Computed values

DD-r2SCAN gives the La$_{\mathrm{Hf}}$-Mg$_{\mathrm{Hf}}$ associate in HfZrO$_{4}$ (hafnium zirconium oxide) [Pc, monoclinic] (ordered phase of the alloy, minimum-energy defect configuration at each q) (remark: not checked against measurements) a relaxation volume (charge state -1, electron reservoir at the VBM) of 12.4 Å3, a relaxation volume at charge -1, Fermi level at the bottom of the conduction band of 10.2 Å3, a change in formation energy per unit tensile biaxial strain in the (001) plane for charge state -1 with the Fermi level at the valence band maximum of -151 meV/% and a linear coefficient of E$_{f}$(ε) for uniaxial stress in the [100] direction, ε > 0 in tension, charge state -1, ε$_{F}$ at the VBM of 46 meV/%.
rev-vdW-DF2 gives Ni–ligand bond scission in Ni(CH$_{3}$CH(CH$_{3}$)NC(CH$_{3}$)NC(CH$_{3}$)CH$_{3}$)* forming Ni* and CH$_{3}$CH(CH$_{3}$)NC(CH$_{3}$)NC(CH$_{3}$)CH$_{3}$* on NiAl(100) with Al termination (remark: an earlier saddle may be higher) a breaking Ni-N bond distance at the TS of 3.52 Å, a magnitude of the TS imaginary frequency with the slab atoms held fixed of 82 cm-1, a q$_{Bader}$(ads) at the TS of -2.78 e and a ZPE difference between transition state and initial state of -0.01 eV.
HISS predicts that substitutional N on an O site near the amorphous HfO$_{2}$/amorphous InGaZn$_{4}$O$_{7}$ interface (1.7 Å into the amorphous HfO2 from interface 2, at a site bonded to 3 Hf, Fermi level at the VBM of amorphous InGaZn4O7, against N2 molecules and O2 molecules) (remark: one site in one model; includes a wider rearrangement of the stack; not converged with the cell's size; not checked against measurements) has a ΔE$_{f}$, charge state +5 of -8.69 eV, a ΔE$_{f}$, charge state +4 of -6.04 eV and a ΔE$_{f}$, charge state +3 of -2.26 eV.
r2SCAN ΔSCF on r2SCAN+rVV10 geometries predicts that a surface O atom (bonded to H and 2 Al, and to Mg of the adsorbate; donating 2 H bonds to O; level with the adsorbate-free surface's top heavy atom; one of 3 alike) beside intact adsorbed MgCp2 on α-Al$_{2}$O$_{3}$ (0001) (hydroxylated, bridging OH: 15.3 nm⁻²) (surface concentration Γ = 0.73 nm⁻²) (remark: its lab check passed, but had no case like this; partly dissociated, with a bond stretched by over 18%) has an E$_{B}$(O 1s) (adsorbate-free surface E$_{vac}$ = 0, calibrated to one experimental line) of 535.83 eV, an O 1s core-level shift with respect to the substrate line of 1.59 eV, an initial-state contribution to the substrate-referenced oxygen 1s binding-energy shift of 0.98 eV and a final-state component of the O 1s CLS (referenced to the substrate line) of 0.61 eV.
DFT-r2SCAN gives a Ga atom (bonded to 4 O; 3.67 Å from the defect) at an O vacancy holding two H (charge 0; as two H on metals; the missing O was bonded to 2 Ga and 1 Zn; nearest metals Ga at 1.7 Å, Ga at 2.9 Å, Ga at 3.1 Å, Zn at 3.6 Å and Ga at 3.7 Å) in amorphous GaZnO_x (Ga/Zn = 1/1) (remark: such values missed their lab check; a learned potential made the glass; includes a lasting rearrangement of the glass) a ⁷¹Ga quadrupolar coupling constant C_Q of -8.9 MHz and an asymmetry η$_{Q}$ of the quadrupole coupling tensor of 0.49.
optB88-vdW on rev-vdW-DF2 geometries predicts that an ordered monolayer of the phosphonic acid C6H2F5O3P (R-PO(OH)2 → RPO3H* + ½ H2, R = pentafluorophenyl) on clean Cu(111) (coverage 3.64 molecules nm⁻², 2 per surface cell) (remark: this kind of calculation missed its lab check; such changes were mostly too negative; noisy by about 0.05 eV) has a ΔΦ of 0.31 eV.
PBE0-D3(BJ)/SMD//B3LYP-D4 gives the aqueous cleavage of the Si-C bond of Si(OH)F2-CH2SiH3 (a cluster model of SiC or SiCO) by water (helped by NH3) (associative attack at 1 molar etchant, with 3 more water molecules included explicitly) (remark: this method missed its lab check) a Gibbs energy change ΔG for forming the prereaction complex from the separated reactants at 25 °C of -8.2 kJ/mol, a G$_{rel}$ of the Si–O bond-forming, H-transfer transition state TS1 (25 °C, zero at separated reactants) of 41.2 kJ/mol, a Gibbs free energy of the intermediate (adduct) relative to the separated reactants at 25 °C of -4.4 kJ/mol, a G$_{rel}$(TS2) at 25 °C (Si–C bond rupture and H transfer, separated reactants = 0) of 124.1 kJ/mol and a ΔG(separated reactants → product complex) at 25 °C of -84.3 kJ/mol.
r2SCAN+rVV10 predicts that one HCl molecule in hydrogenated amorphous silicon carbonitride (SiCN:H) with 21% H (modelled as Si46N32C26H28) (at one cell's bottleneck, in a ring of 10 Si, 6 C and 4 N atoms, centred 1.77 Å from the nearest atom of the undisturbed glass, closest contact H to H 1.42 Å) (remark: not checked against measurements; the glass is a bond-switching model; for the intact gas, which may also react with the glass; counted from a lower form of the glass) has a percolation barrier for diffusion through the glass, measured from the deepest site of 1.48 eV.
r2SCAN ΔSCF gives Ca on Hf's site next to a vacancy of O in monoclinic HfO2 [P21/c] (charge -2, on the O site with 3 Hf at 2.04 to 2.14 Å, atom: Hf with 6 O at 2.06 to 2.40 Å, 1.9 Å from the defect) (remark: such values missed their lab check, which had only other elements; the frozen core may make Hf's shifts 10 to 20% too large) a Hf 4f core-level shift (CLS) referenced to the ideal bulk crystal of -1.07 eV, a Hf 4f initial-state CLS vs. defect-free bulk of -0.60 eV and a final-state relaxation contribution to the Hf 4f BE shift from the perfect-lattice value of -0.47 eV.
harmonic transition-state theory on r2SCAN+rVV10//rev-vdW-DF2 predicts that the elementary step Ir(CH$_{2}$CHCH$_{2}$)$_{3}$* + H* → Ir(CH$_{2}$CHCH$_{2}$)$_{2}$* + CH$_{3}$CHCH$_{2}$* on Ir(100) (remark: the same calculation in rev-vdW-DF2 missed its lab check on barriers; only an estimate, as no saddle converged) has a common logarithm of the rate constant of the forward reaction in s⁻¹ per site, at 200 °C and unit coverages of 8.2, a common logarithm of the rate constant of the forward reaction in s⁻¹ per site, at 300 °C and unit coverages of 9.0, a common logarithm of the rate constant of the forward reaction in s⁻¹ per site, at 400 °C and unit coverages of 9.6 and a 300 °C reverse rate constant per site at unit coverages, log10(k/s⁻¹) of -23.9.
DFT-PBEsol predicts that polar orthorhombic (Pca21) HfO$_{2}$ with Gd on 6.25% of the cation sites and F on 3.12% of the anion sites (zero pressure, single Hf$_{30}$Gd$_{2}$O$_{62}$F$_{2}$ SQS realization, uniform (no nucleation or domain walls) switching through the tetragonal phase) (remark: not checked against measurements; the tetragonal structure is distorted) has a polarization switching barrier of 72.4 meV per formula unit, a total energy change on polarization reversal with the dopant configuration frozen of 5.5 meV per formula unit and a spontaneous polarization P$_{s}$ (half the switched charge along c) of 50.3 μC/cm².
DD-r2SCAN gives Bi on Zr's site in monoclinic ZrO2 [P21/c] (net spin 1 μB at charge 0 and 0 μB at charge -1) (remark: one charge is never the lowest (negative U); such values missed their lab check) a vertical emission energy for radiative capture of an electron by the defect in charge state 0 of 2.80 eV and a vertical optical ionization energy, electron to the conduction band, initial charge state -1 of 4.67 eV.
DFT-PBEsol predicts that ZrO$_{2}$ (Pca2₁) doped with Sn at 6.25% of the cation sublattice ((001) film under +2% biaxial strain, one quasirandom Zr$_{30}$Sn$_{2}$O$_{64}$ supercell, lowest of the unconstrained polarization-reversal paths found, 32 f.u. reversed) (remark: not checked against measurements; the path passes a structure below both polar states; its saddle is one of uniform reversal) has a polarization switching barrier of 10.1 meV per formula unit.
r2SCAN+rVV10 gives initially bare Ag(111), after adsorbing 20.8 H per nm² (0.86 nm² cell) (remark: a rebuilt layer, which a real surface needn't reach) a mean Bader charge before modification of surface Ag bonded to 3 H of the added atoms of 0.00 e, a mean net atomic charge (Bader) after modification, surface Ag with 3 added H neighbors of 0.21 e, an initial mean bond distance to back-bonded Ag neighbors, intact bonds, for surface Ag that takes up 3 added H of 2.881 Å and a post-modification average Ag–Ag back-bond distance (unbroken bonds) at surface Ag sites with 3 added H of 2.936 Å.
DFT-r2SCAN predicts that an O atom (neighbours Ga at 1.85 Å (which has 5 O), Ga at 1.89 Å (5 O), Ga at 1.97 Å (4 O); 2.64 Å from the defect) at interstitial H (charge -1; as H on metal; nearest metals Ga at 1.6 Å, Ga at 2.5 Å, Ga at 3.0 Å, Ga at 3.2 Å and Ga at 3.3 Å) in non-crystalline Ga$_{2}$O$_{3}$ (remark: not checked against measurements; a learned potential made the glass; usually not the lowest form at this charge; includes a lasting rearrangement of the glass; without the cell's charged background, about 0.2 eV higher per unit of positive charge; with the core hole its sign may differ) has an O 1s binding energy shift without final-state effects, relative to the O average in the defect-free film of -0.53 eV and an initial-state O 1s core-level shift (CLS) from the same atom's binding energy in the pristine structure of -0.65 eV.
r2SCAN+rVV10 predicts that the etch step *ZnF + HF(g) → *ZnF-F + H (on 1 O), where F is shared with Zn (HF splitting its H-F bond; once the site has reacted with 1 HF) on ZnO(10$\bar{1}$0) (wurtzite, P6_3mc, clean surface) (in-plane cell area of 1.34 nm²) has a zero-point energy correction to the barrier relative to the adsorbed reactant of -0.05 eV, a vibrational zero-point correction to the saddle-point energy relative to the infinitely separated reactants of 0.00 eV, a ΔE$_{ZPE}$ of adsorption into the pre-reaction state of 0.06 eV and a ΔZPE of reaction, from isolated reactants to product of 0.10 eV.
r2SCAN+rVV10 predicts that Ti/Rh(100), single adatom at a close-packed step (remark: this method missed its lab check on barriers; the program warned about an electronic state; the slab's magnetism may be an artefact) has an upper-terrace surface diffusion activation energy, hop mechanism of 0.747 eV, a migration barrier along the step bottom, by hopping of 0.689 eV, an E$_{a}$ for step descent by hopping (initial state at the upper step edge) of 1.326 eV, an E$_{ES}$ (hopping), descent saddle relative to terrace saddle of 0.860 eV, a push-out barrier for step descent, from the upper edge of 0.743 eV and a ΔE$_{ES}$ for the exchange mechanism, E$_{TS}$(descent) − E$_{TS}$(terrace) of 0.277 eV.
LAK on r2SCAN geometries gives an O atom (bonded to 1 Ga and 2 Zn; to 2 Ga and 2 Zn without the defect; 3.07 Å from the defect) at interstitial H (charge +1; as a hydroxyl; nearest metals Zn at 2.4 Å, Zn at 2.5 Å, Ga at 2.6 Å, Zn at 2.7 Å and Ga at 3.0 Å) in amorphous Ga-Zn oxide (Ga:Zn = 2:1) (remark: such values missed their lab check; a learned potential made the glass; includes a lasting rearrangement of the glass) a C_Q(¹⁷O) of -3.42 MHz.
transition-state theory on r2SCAN+rVV10 predicts that the etch step (*O)3SiF + HF(g) + HF(g) → (*O)2SiF2 + *OH + HF(g) (HF breaking the Si-O back bond, with a second HF as the proton's relay) on SiO$_{2}$ (amorphous, F coverage 4.1 nm⁻²) (fourfold-coordinated Si, initially 1.56 Å from F and 1.61/1.62/1.64 Å from its O neighbors, 1.64 Å bond dissociates, 1.45 nm² simulation cell) (remark: this method missed its lab check on barriers; one patch of a glass that a learned potential made; one site of one small amorphous model; the surface is metastable, as it has a lower form) has a base-10 logarithm of the first-order rate constant in s⁻¹ for reaction of the adsorbed reactant at 25 °C of -2.6, a base-10 logarithm of the first-order rate constant in s⁻¹ for reaction of the adsorbed reactant at 250 °C of 3.6 and a base-10 logarithm of the first-order rate constant in s⁻¹ for reaction of the adsorbed reactant at 600 °C of 6.8.
DFT-PBEsol predicts that anatase TiO2 with 2 La for Ti and 1 W for Ti in 16 formula units (lowest arrangement found, stress-free, space group P1, the ideal anatase cell's axes a ≤ b) (remark: not checked against measurements) has an a of 3.766 Å, a b-axis length of 3.848 Å, a lattice parameter c of 10.326 Å, a cell volume divided by the number of formula units of 37.41 Å3 and a maximum deviation of the cell angles from 90° of 0.5 °.
RPBE gives a Ge dangling bond (backed by two Ge and one O) near the interface of HfO2 on Ge(001) (0.4 Å into the Ge from interface 2, the lower (001) face of Ge against HfO2, total charge 0, reaction: among the atoms of Ge• + HF, a step that breaks Ge-O, O-Hf, O-Hf, O-Hf, Hf-O, Hf-O, Hf-O, O-Hf, O-Hf, O-Hf, O-H and Hf-F and forms Ge-F and Ge-H) (remark: one path at one site in one model; the start was held apart, and is no minimum; may include a change elsewhere in the stack; the path dips below its start; not checked against measurements) a relative energy of the initial state (zero: separated neutral dangling bond and HF gas molecule) of -0.22 eV.
G0W0@ωB97X-D3(BJ)//ωB97X-D3(BJ) predicts that gaseous CHBr2 (name: dibromomethyl radical) (remark: not checked against measurements) has an IE of occupied level 7, numbered from the top with degenerate levels merged of 15.7 eV, an IE of occupied level 8, numbered from the top with degenerate levels merged of 20.0 eV, an IE of occupied level 9, numbered from the top with degenerate levels merged of 20.8 eV, an IE of occupied level 10, numbered from the top with degenerate levels merged of 24.9 eV and an IE of occupied level 11, numbered from the top with degenerate levels merged of 26.8 eV.
RPBE at r2SCAN's lattice predicts that Cd on In's site next to interstitial H in zinc-blende InP [F-43m] (charge 0, C3v symmetry, local vibrational mode: the 3rd highest of 3 found about its light atoms, mostly of atoms other than the defect's H, in a phonon gap) (remark: its lab check passed, but had no case like this) has a vibrational wavenumber in the harmonic approximation using a cell with 64 sites and a single k point of 221 cm-1.
RPBE on r2SCAN geometries gives the Si primary knock-on atom (PKA) in Si$_{2}$N$_{2}$O (in sinoite (c < b < a), an atom bonded to 3 N and 1 O in a 200-atom cell at 0 K, recoiling along [0.4 -1 0.14], 32° off-bond, 0.5 Å from the Si atom 3.0 Å ahead, one 56.3 eV recoil event) (remark: not checked against measurements) an excess potential energy ΔE$_{pot}$ over the pristine lattice at the trajectory's highest-energy snapshot of 40.60 eV.
binary-encounter-Bethe (BEB) theory on G0W0 levels//ωB97X-D3(BJ) predicts that gaseous SiH(NEt2)2 (name: bis(diethylamido)hydridosilicon) (remark: not checked against measurements) has an energy of the electron-impact ionisation cross-section maximum of 71 eV.
binary-encounter-Bethe (BEB) theory on G0W0 levels//ωB97X-D3(BJ) predicts that gaseous S3 (name: trisulfur) (remark: not checked against measurements) has a total electron-impact ionization cross section at 10 eV of 0.0466 Å², a total electron-impact ionization cross section at 12 eV of 1.09 Å², a total electron-impact ionization cross section at 15 eV of 2.75 Å², a total electron-impact ionization cross section at 20 eV of 5.55 Å², a total electron-impact ionization cross section at 30 eV of 9.01 Å² and a total electron-impact ionization cross section at 50 eV of 11.2 Å².
PBEsol + non-self-consistent spin-orbit coupling on rescaled r2SCAN geometries predicts that an isolated 2.96 nm thick (111) slab of Ta [Im$\bar{3}$m, cubic] (number of atomic layers N = 31) (remark: functionals differ widely on its moments) has a Fermi-level DOS per atom of 1.33 states/(eV atom).
ωB97M-V/SMD//B3LYP-D4 with no outer waters predicts that the aqueous conversion of [Al(C8H4O4)(H2O)4]⁺ (octahedral, singlet, ligand bound by 2 carboxyl O) to [Al(C8H5O4)(OH)(H2O)4]⁺ (octahedral, singlet, ligand bound by 1 carboxyl O, protonated at carboxyl O) (balanced by liquid water; ligand, in any protonation state: phthalate) (remark: not checked against measurements) has a standard-state Gibbs free energy change (25 °C) of 13.5 kJ/mol.
r2SCAN on HSE06 geometries gives the Al$_{\mathrm{La}}$-Al$_{\mathrm{La}}$ associate in hexagonal La$_{2}$O$_{3}$ [P$\bar{3}$m1, trigonal] (charge +1, spin 1/2, about C1 symmetry, nucleus: Al with 4 O at 1.77 to 1.86 Å and 1 Al at 2.65 Å, part of the defect, 5.96 Å from the atom with the most spin) (remark: the isotropic part lacks core polarization) a ²⁷Al Fermi contact coupling A$_{iso}$ of -0.10 MHz and a ²⁷Al anisotropic hyperfine constant b (A∥ = a + 2b) of 0.09 MHz.
HISS predicts that Mg on Ti's site in anatase TiO2 [I41/amd] (net spin 1 μB at charge -1 and 0 μB at charge -2) (remark: one charge is never the lowest (negative U); such values missed their lab check) has a spectral width of the emission at T = 0 K (e⁻ capture, initial q = -1) of 0.66 eV.
DFT-r2SCAN predicts that a Ga vacancy near the interface of HfO2 on GaN(0001) (6.1 Å into the GaN from interface 1, the Ga face, (0001), of GaN against HfO2, at a site bonded to 4 N) (remark: one site in one model; a metastable level in HSE06; the same calculation in HSE06 missed its lab check) has a Fermi level position above the GaN VBM where the stable charge state changes between -1 and -2 of 1.24 eV.
HSE06 on r2SCAN geometries predicts that 7.6×10²⁰ cm⁻³ S-doped SiC (polytype 3C, F-43m, Si-site dopant fraction 1.56%) (regular array of uncharged dopant atoms, r2SCAN-optimized cell of the undoped host, site point group -43m, spin-orbit effects omitted) (remark: not checked against measurements; another form is close in energy, and other methods may prefer it) has a shift of the valence band maximum on doping, referenced to the host atomic cores of -0.034 eV, a spectral weight P$_{Km}$(k) of the valence band edge state of 97 %, a S-projected weight of the valence-band edge of 0.2 %, a shift of the conduction band minimum on doping, referenced to the host atomic cores of -0.131 eV, a spectral weight retained by the conduction band edge of 97 % and a S-projected weight of the conduction-band edge of 4.8 %.